Computed values

Compound	Space group	Method	net magnetization [μB/atom]
rhombohedral Ca5SiSb2	R-3m	r2SCAN	0.00
tetragonal Al3Pd2Ru2Sc	P-4m2	r2SCAN	0.00
Sc2Ir4PtAlB2	P4/mbm	r2SCAN	0.00
orthorhombic FeAsSe	Pmn21	r2SCAN	0.00
rhombohedral Cr2BiLiO6	R3	r2SCAN	0.40
SrFe2F6	C2/c	r2SCAN+U	0.89
rhombohedral TiRb2TeO6	R3	r2SCANh	0.00
orthorhombic TaCr2O6	Pna21	r2SCAN+U+rVV10	0.56